Computed values

PBEsol run on triclinic GaAlRb2Se3S (P1) finished: polycrystalline longitudinal sound velocity = 2.633 km s⁻¹, transverse acoustic velocity vT in polycrystalline form = 1.436 km s⁻¹, elastic Debye temperature θD = 153.1 K
PBEsol run on tetragonal Al3FeMn2 (P4/mmm) finished: D(E) averaged from about 0.2 eV below to about 0.2 eV above EF = 0.719 states/eV per atom, spin polarization near the Fermi level = -46.17 %, Hill-averaged shear modulus GH = 96.98 GPa, E_VRH = 243.4 GPa, single-crystal elastic constant C11 = 278.3 GPa, single-crystal elastic constant C12 = 93.60 GPa
MS0 run on CsRb3TeSSe4 (Cm) finished: mixing enthalpy with respect to Cm Rb4TeSSe4 and Cm Cs4TeSSe4 = -0.823 meV/atom
HSE06 run on tetragonal BiPd2Ca2 (100) (P4/mbm), 7.8 Å thick film (remark: doubtful: it includes the strain energy of another functional's geometry) finished: specific surface energy = 0.76 J m-2
r2SCAN run on triclinic Ga2MnS3Te (P1), neutral Ga-site vacancy (site 1 of 2), 35-atom host supercell finished: net spin magnetic moment per cell = 24 Bohr magnetons, largest single-site spin moment (m_max) = 4.382 Bohr magnetons
HSE06 run on Ba3Sc2NbO9 (P-3m1), neutral Ba vacancy (site 2 of 2), 30-atom cell finished: D(E) averaged from about 0.4 eV below to about 0.4 eV above EF = 0.522 states/eV per atom
r2SCAN-L run on orthorhombic ZrSrN2 (Imma) finished: D(E) averaged from about 0.4 eV below to about 0.4 eV above EF = 0.198 states/eV per atom
MEAM (force field) run on hexagonal CuCo5 (P-6m2) finished: single-crystal elastic constant C44 = 67.43 GPa, ν_VRH = 0.320, polycrystalline longitudinal sound velocity = 5.834 km s⁻¹, transverse acoustic velocity vT in polycrystalline form = 3.005 km s⁻¹, elastic Debye temperature θD = 447.5 K